First-principles data

Task: estimate the r²SCAN result for Ca4Co3NiO4 (Fmmm, No. 69) (remark: doubtful: it includes the strain energy of another functional's geometry).
Answer: energy of mixing from CaNiO and CaCoO in the P42/mmc structure 14.23 meV/atom

Task: estimate the TM result for Ca2CoNiO2 (I-42m) (remark: doubtful: it includes the strain energy of another functional's geometry).
Answer: energy of mixing from CaNiO and CaCoO in the P42/mmc structure 24.18 meV/atom